Within harmonic transition-state theory on r²SCAN+rVV10//rev-vdW-DF2, MoCl5(ads) → MoCl4(ads) + Cl(ads) on Mo(110) at a Cl precoverage of 8.0 nm⁻² (1.12 nm² cell) (remark: the same calculation in rev-vdW-DF2 missed its lab check on clean surfaces' barriers; the layer rearranges into a higher form than its reference, and a lower one may exist; an adsorbed state may be short-lived; the barrier may be too high, as the path starts above the reactants' lowest state; the barrier may be too low, as DFT didn't follow the whole path) is found to have a log10 of the forward rate constant in s⁻¹ (200 °C) of 6.8, a log10 of the forward rate constant in s⁻¹ (300 °C) of 7.8, a log10 of the forward rate constant in s⁻¹ (400 °C) of 8.5 and a log10 of the backward rate constant in s⁻¹ (300 °C, per site at unit coverages) of 9.1.

Within RPBE on rescaled r²SCAN geometries, a free-standing [111] NW (diameter 0.96 nm) of cubic ruthenium monoaluminide (Pm-3m) (28 atoms per repeat, as Al14Ru14) (remark: functionals differ widely on its moments) is found to have a density of states at the Fermi level of 1.09 states/(eV atom).

zincblende ZnO with 41.7% Mg cation substitution (stress-free, one quasi-random Zn28Mg20O48 cell) was studied in DFT (r2SCAN) (remark: not checked against measurements), where its energy relative to the wurtzite phase equals 32.1 meV per formula unit.

Within LAK, H substituting for O in a Ti3AlC(001)/monoclinic HfO2(001)/Ti3AlC(001) stack (8.7 Å from the electrode's outer plane at interface 1, in the monoclinic HfO2, at a site bonded to 3 Hf, 7.5×10¹³ per cm²) (remark: one site in one model; far spins add noise; not checked against measurements) is found to have a formation energy at the electrode's Fermi level (against H2 molecules and O2 molecules) of 5.84 eV.

Within r²SCAN ΔSCF on HSE06 geometries, a Si atom (bonded to 4 O at 1.59 to 1.62 Å; 4.5 Å into the amorphous SiO2 from the interface at the Si face (0001) of 4H-SiC) in a stack of 4H-SiC/SiO2 heterostructure formed on the polar faces (remark: atoms' shifts narrowly missed their lab check; one small model of the interface; the frozen core made Si's shifts 12% too large in test molecules; includes this model's interface dipole) is found to have a core-level Si 2p binding-energy shift (relative to the mean line inside the 4H-SiC) of 2.36 eV.

BF3(ads) → BF2(ads) + F(ads) on the Rh(111) surface was studied in RPBE//rev-vdW-DF2 (remark: not checked against measurements), where its reaction energy (each species adsorbed separately) equals 1.24 eV.

Within PBE0-D3(BJ) on r²SCAN+rVV10 geometries, the reaction Si-H + H2O → Si-OH + H2 of one molecule with one Si-H bond in non-crystalline SiCN hydrogenated to 21 at.% H (cell formula Si46N32C26H28) (at one 1.49 Å bond picked as typical, with the attacked Si bonded to 1 H, 1 N and 2 C, and the leaving H to 1 Si) (remark: not checked against measurements; the glass is a bond-switching model; other bonds change too; this glass's gap and easiest reactions may be those of defects) is found to have an energy of the molecule beside the bond before it reacts (relative to the free gas and the empty glass) of -0.39 eV.

Within HSE06 on r²SCAN geometries, a Ga atom (bonded to 4 O; 2.84 Å from the defect) at interstitial H (charge -1; as H on metal; nearest metals Ga at 1.6 Å, Ga at 2.1 Å, Ga at 2.8 Å, Ga at 2.8 Å and Ga at 3.5 Å) in amorphous Ga2O3 (remark: such values missed their lab check; a learned potential made the glass; usually not the lowest form at this charge) is found to have a quadrupole coupling C_Q of ⁷¹Ga of 18.8 MHz.

A C atom (in C2H6NSi; bonded to 2 H, N and Si) of the adsorbed product of the step O-SiH(NMe2)2* → O-SiH(NMeCH2)* + HNMe2 (earlier: SiH(NMe2)3 binds at O-H and loses NMe2 as HNMe2) on amorphous SiO2 with 4.1 OH per nm² (coverage 0.69 per nm²) was studied in PBEsol ΔSCF on r²SCAN+rVV10 geometries (remark: not checked against measurements; one small patch, and a learned potential made the glass; the surface is metastable, as it has a lower form; the product may have lower forms), where its core-level C 1s binding-energy shift (relative to C bonded to 3 H and N in gaseous SiH(NMe2)3) equals -0.20 eV.

Within HSE06 ΔSCF on r²SCAN+rVV10 geometries, a Si atom (bonded to N and 3 C; one of 2 alike) of gaseous hexamethyldisilazane (SiMe3(NHSiMe3)) (isolated molecule) is found to have a core-level Si 2p3/2 binding energy (from the vacuum level, calibrated to one measured line) of 105.91 eV and a core-level Si 2p3/2 binding-energy shift (relative to Si bonded to 4 H in gaseous SiH4) of -1.19 eV.

the gas-phase ion-pair formation e⁻ + SnMe3(CH2SiMe3) → SnMe2(CH2SiMe3)⁺ + CH3⁻ + e⁻ was studied in r²SCAN-D4//ωB97X-D3(BJ) (remark: not checked against measurements), where its thermochemical threshold energy at 0 K equals 8.84 eV.

Within PBE0-D3(BJ), the gas-phase reaction Rh(thd)(C2H4)2 + NH3 → Rh(NH2)(C2H4)2 + Hthd (thd: 2,2,6,6-tetramethyl-3,5-heptanedionato) (remark: not checked against measurements) is found to have a reaction enthalpy at 298 K of 157.5 kJ/mol and a reaction entropy at 298 K and 1 bar of 60 J/(mol K).

Within transition-state theory on r²SCAN+rVV10 with RPBE's prefactor, a single B atom adsorbed on Co(0001) (remark: this method missed its lab check on barriers; only a scale, as the barrier is under 3 kT) is found to have a rate per path of hopping in the easiest direction (400 °C) of 5.6e+11 s⁻¹.

Within CCSD(T)//ωB97X-D3(BJ), the gas-phase ligand exchange WOCl4 + SiH3N(CH3)2 → WO(N(CH3)2)Cl3 + SiH3Cl (remark: not checked against measurements) is found to have a reaction enthalpy at 298 K of -81.6 kJ/mol.

Within DD-r²SCAN, a hydrogen interstitial paired with a vacancy on the gallium sublattice in monoclinic indium gallium zinc oxide (P2/m) (with its cations ordered, net spin 1 μB at charge +1 and 0 μB at charge 0) (remark: one charge is never the lowest (negative U); such values missed their lab check) is found to have a relaxation energy (charge +1, from the geometry of charge 0) of 1.38 eV, a Huang Rhys factor (charge +1, from the geometry of charge 0) of 37, an effective phonon energy (charge +1, along the +1/0 configuration coordinate) of 34 meV, a relaxation energy (charge 0, from the geometry of charge +1) of 1.60 eV, a Huang Rhys factor (charge 0, from the geometry of charge +1) of 43 and an effective phonon energy (charge 0, along the +1/0 configuration coordinate) of 34 meV.

the gas-phase silylation Sc(MeCp)3 + SiH4 → Sc(MeCp)2(SiH3) + MeCpH (MeCpH: 1-methylcyclopentadiene) was studied in r²SCAN-D4//ωB97X-D3(BJ) (remark: not checked against measurements), where its reaction enthalpy at 298 K equals 95.0 kJ/mol.

Within r²SCAN-D4//PBE0-D3(BJ), the gas-phase reaction Cr(CO)5(PEt3) → Cr(CO)5 + PEt3 (remark: this method missed its lab check) is found to have a bond dissociation enthalpy at 298 K of 217.5 kJ/mol.

Within ωB97M(2)//PBE0-D3(BJ), the gas-phase reaction Ti(SiH3)4 → Ti(SiH3)3 + SiH3 (remark: not checked against measurements; a species has a lower, rearranged form) is found to have a bond dissociation enthalpy at 298 K of 173.4 kJ/mol.

pseudomorphic Mo on Al(100) was studied in RPBE (remark: the same calculation in r2SCAN+rVV10 missed its lab check on wetting), where its energy per atom to add monolayer 1 from the unstrained bulk metal (negative if it wets) equals 1.04 eV, its energy per atom to add monolayer 2 from the unstrained bulk metal equals 0.40 eV, its energy per atom to add monolayer 3 from the unstrained bulk metal equals 0.28 eV, its change in surface energy from the first monolayer, against the bulk metal equals 2.01 J/m², its binding energy per atom of the first monolayer against free atoms (positive if bound) equals 4.61 eV and its energy per atom to bury the first monolayer under the substrate's top layer equals -0.90 eV.

Within DD-r²SCAN, a hydrogen interstitial paired with a vacancy on the aluminum sublattice in sapphire (aluminium oxide) (in its lowest form at each charge) (remark: the supercell may bias an open shell's anisotropy; not checked against measurements) is found to have a lowest principal value of the elastic dipole (positive if it expands the crystal) (charge -1, Fermi level at the valence band top) of 3.3 eV, a middle principal value of the elastic dipole (positive if it expands the crystal) (charge -1, Fermi level at the valence band top) of 7.2 eV and a highest principal value of the elastic dipole (positive if it expands the crystal) (charge -1, Fermi level at the valence band top) of 8.5 eV.

the V(NH2)2⁺ + NH2 dissociation channel of isolated V(NH2)3⁺ was studied in ωB97M-V//ωB97X-D3(BJ) (remark: not checked against measurements), where its dissociation energy at 0 K equals 3.33 eV.

An O atom (bonded to 4 In; 2.96 Å from the defect) at interstitial H (charge -1; as H on metal; nearest metals In at 2.1 Å, In at 2.2 Å, In at 2.2 Å, In at 2.9 Å and Zn at 2.9 Å) in amorphous multicomponent oxide with In, Ga and Zn cations in a mole ratio of 5:1:6 was studied in LAK on r²SCAN geometries (remark: such values missed their lab check; a learned potential made the glass; usually not the lowest form at this charge), where its quadrupole coupling C_Q of ¹⁷O equals 3.66 MHz.

Within PBE0-D3(BJ), gaseous [B(OH)3]2 is found to have a dipole moment of 0.00 D, a HOMO energy of -9.21 eV, a calculated HOMO-LUMO gap of 8.76 eV, a zero-point energy of 265.8 kJ/mol, a standard entropy at 298 K of 396 J/(mol K) and a harmonic wavenumber of the strongest infrared band of 3633 cm-1.

Within ωB97M-V//ωB97X-D3(BJ), the gas-phase dissociation GaMe2(OCH2CF3)⁺ → GaMe(OCH2CF3) + CH3⁺ (remark: not checked against measurements) is found to have a dissociation energy at 0 K of 3.90 eV.